Computed values

Compound, Case, Functional, Remark, Absolute IR intensity A per cell (E-field perpendicular to the surface) [km/mol]
(101) surface of α-cristobalite SiO2 with 4.9 Q³ silanols/nm², "band of the bend of OH bonded to Ga and Si (one mode per cell) at the reacting site before the step Ga-O-H* + HfCl4 → Ga-O-HfCl3* + HCl (earlier: GaMe3 binds at O-H and loses Me as CH4, then H2O replaces the grafted group's Me with OH, releasing CH4 (twice)), 1.6 nm² cell", r2SCAN+rVV10, not checked against measurements, 180